Computed values

| compound | case | theory | remark | (+2/+1) charge transition level above the VBM of monoclinic ZrO2 [eV] | EC(m-ZrO2) − E(+2/+1) [eV] | thermodynamic transition level ε(+2/+1) relative to the valence band maximum of amorphous SiO2 [eV] | EC − Et (+2/+1, a-SiO2) [eV] | (+1/0) charge transition level above the VBM of monoclinic ZrO2 [eV] | EC(m-ZrO2) − E(+1/0) [eV] |
|---|---|---|---|---|---|---|---|---|---|
| O vacancy in the near-interface region of crystalline monoclinic ZrO2(001) on amorphous SiO2 | 2.6 Å into monoclinic ZrO2 from interface 2, site bonded to 4 Zr | HSE | one site in one model; this method missed its lab check | 3.79 | 1.42 | 4.41 | 3.07 | 3.96 | 1.25 |